{"formula": "NiCoTiZrGe₂", "sg": "Pm, No. 6", "xc": "r²SCAN", "DOS within ~0.4 eV of EF [states/eV per atom]": 0.669, "enthalpy of mixing ΔH_mix from the Pmc21 end members Zr₂CoNiGe₂ and Ti₂CoNiGe₂ [meV per atom]": 16.34}
{"formula": "SnAlBaH", "sg": "P3m1, No. 156", "xc": "mTASK", "average electron effective mass [mₑ]": 0.30}
{"formula": "Ga₃InTeSe₃", "sg": "P3m1, No. 156", "case": "Cl_Se (site 2 of 3), 1-in-12 replacement", "xc": "r2SCAN+D3(BJ)", "lattice parameter a [angstrom]": 3.922, "unit cell dimension c [angstrom]": 16.55, "mean dopant-site bond length (CN = 3) [angstrom]": 2.628, "volume change per atom [%]": 0.495}
{"formula": "MgSi₂O₅", "sg": "Cmcm, No. 63", "xc": "r2SCAN+D3(BJ)-ATM", "E_f [eV atom⁻¹]": -2.85}
{"formula": "Ba2SnBi2", "sg": "Immm", "xc": "mBEEF", "remark": "doubtful: it includes the strain energy of another functional's geometry", "E_f [eV atom⁻¹]": -0.80}
{"formula": "ZnAgLa₂", "sg": "Pm, No. 6", "xc": "BEEF-vdW", "DOS within ~0.4 eV of EF [states/eV per atom]": 1.271}
{"formula": "V₂ZnO₄", "sg": "R3m, No. 160", "case": "neutral vanadium antisite on the Zn site (6-fold site), 28-atom simulation cell", "xc": "r²SCAN", "total spin magnetic moment of the cell [μ_B]": 19}
{"formula": "AuBe5-type Ni₅U", "case": "neutral U_Ni (6-fold site), Ni-rich limit, 24-atom supercell", "xc": "HSE06", "remark": "doubtful: it includes the strain energy of another functional's geometry", "E_f [eV]": 2.43}
{"formula": "AlPt₄La₂Ge₃", "sg": "P-4m2, No. 115", "case": "Ba_La, 1-in-8 replacement", "xc": "vdW-DF3-opt1", "DOS within ~0.4 eV of EF [states/eV per atom]": 0.557}
{"formula": "Mg6S5Se", "sg": "C2/m", "case": "(010) surface, 11.1 Å film", "xc": "LDA", "computed minimum direct band gap [eV]": 1.509}
{"formula": "Zn₄Rh₂Mg₃ (100) surface", "sg": "C2/m, No. 12", "case": "thickness t = 4.2 Å", "xc": "r2SCAN+SOC", "computed VBM–CBM gap [eV]": 0.00}
{"formula": "La₂Ca₄As₃O₂", "sg": "I4/mmm, No. 139", "xc": "OFR2", "DOS within ~0.4 eV of EF [states/eV per atom]": 0.260}